Computed values

HSE06-D3(BJ)//r2SCAN+rVV10 run on InP(110) clean surface, neutral Si atom on In's site, 1.47 nm² simulation cell (remark: r2SCAN+rVV10 missed its lab check; its electronic state is in doubt; may include the trapping of the dopant's carrier) finished: surface segregation energy from the 6th atomic layer, negative if favorable = -0.94 eV, ΔE_seg from layer 6 to layer 2, negative when the atom prefers layer 2 = -0.75 eV, segregation energy from the 6th to the 3rd atomic layer, negative if favorable = -0.46 eV, segregation energy from the sixth to the fourth atomic layer, negative if favourable = -0.25 eV